Calculated properties

Crystal & Space group & Method & Principal refractive index at 589 nm (33° from a) & Refractive index (589 nm, 30° from c) & Refractive index along the b axis at 589 nm \\
\hline
monoclinic Ca2B2O5 (calcium pyroborate) & P2_1/c, No. 14 & r2SCAN shifted to the HSE06 gap & 1.61 & 1.69 & 1.70 \\